DFT results

Q: What does vdW-DF-cx give for MoRu (space group P-6m2)?
A: The formation energy is 0.1 eV/atom.

Task: estimate the DFT (r2SCAN) result for Y₂CH₂ (space group I-4m2).
Answer: formation energy -0.3 eV/atom

Q: What does PET-OMat-S (machine-learned potential) give for Sr₂PdAu₃Ge₄ (space group Ibam) (Ibam order with 50% unlike pairs)?
A: The formation energy is -0.5 eV/atom.

Task: estimate the DFT (PBE) result for CrMo₃O₁₂ (space group Pm) (remark: doubtful: it includes the strain energy of another functional's geometry).
Answer: formation energy -1.8 eV/atom

Task: estimate the PET-OMat-S (machine-learned potential) result for inverse perovskite Ti₃AlN.
Answer: formation energy -1.0 eV/atom

Task: estimate the PET-MAD-S 1.6 (machine-learned potential) result for CGeSi₄ (space group P3m1).
Answer: formation energy 0.3 eV/atom

Q: What does revPBE give for PbMg₂SSe₂ (space group P-3m1)?
A: The formation energy is -1.0 eV/atom.

Task: estimate the DFT (LDA) result for LaY (space group P-6m2).
Answer: formation energy 0.0 eV/atom